Simulation summary

the reaction HCl* → Cl* + H* on Ni/Si-terminated NiSi(111) precovered with 6.9 Cl per nm², 1.16 nm² cell by rev-vdW-DF2 (remark: this method missed its lab check on clean surfaces' barriers; the layer rearranges into a higher form than its reference, and a lower one may exist) → reverse barrier referenced to the products adsorbed separately 1.05 eV
the reaction CH* → C* + H* on Ni-terminated δ-Ni2Si(100) (axes b < a < c) precovered with 13.4 Si per nm², 1.05 nm² cell by optB88-vdW//rev-vdW-DF2 (remark: the same calculation in rev-vdW-DF2 missed its lab check on clean surfaces' barriers; the surface itself rearranges) → reverse barrier referenced to the products adsorbed separately 1.37 eV
surface reaction SiH4(ads) → SiH3(ads) + H(ads) on Cp-covered Mo(110) (2.3 Cp nm⁻²), lateral cell area: 1.75 nm² by optB88-vdW//rev-vdW-DF2 (remark: the same calculation in rev-vdW-DF2 missed its lab check on clean surfaces' barriers) → reverse barrier referenced to the products adsorbed separately 0.46 eV, E_a,app (from the gas-phase reactant) -2.31 eV
decomposition of SiH3Cl* to SiH2Cl* + H* over Co/Si-terminated CoSi(100) in the presence of coadsorbed PF3 (4.3 nm⁻²), lateral cell area: 1.17 nm² by rev-vdW-DF2 (remark: this method missed its lab check on clean surfaces' barriers) → reverse barrier referenced to the products adsorbed separately 0.13 eV, E_a,app (from the gas-phase reactant) -0.98 eV, ΔE_TS relative to the clean surface (gas-phase reference for both) 0.25 eV
the reaction CH3OH* → CH3* + OH* on Ru(10-15) precovered with 8.9 CO per nm², 1.35 nm² cell by RPBE//rev-vdW-DF2 (remark: the layer rearranges into a higher form than its reference, and a lower one may exist; the search may have missed a lower arrangement of the layer) → reverse barrier referenced to the products adsorbed separately 1.47 eV, E_a,app (from the gas-phase reactant) 1.89 eV, ΔE_TS relative to the clean surface (gas-phase reference for both) 0.99 eV
decomposition of SiH3SiH2* to SiH3* + SiH2* on Si-covered Ru/Si-terminated RuSi(110) (CsCl structure type) at 8.2 Si/nm², lateral cell area: 0.97 nm² by rev-vdW-DF2 (remark: this method missed its lab check on clean surfaces' barriers; a pose with a barely broken bond is lower; an adsorbed state may be short-lived) → reverse barrier referenced to the products adsorbed separately 1.11 eV
SiH2I2(ads) → SiHI2(ads) + H(ads) on Si-terminated PtSi(011), axes b < a < c, at an F precoverage of 5.1 nm⁻², lateral cell area: 1.58 nm² by RPBE//rev-vdW-DF2 → reverse barrier referenced to the products adsorbed separately 0.25 eV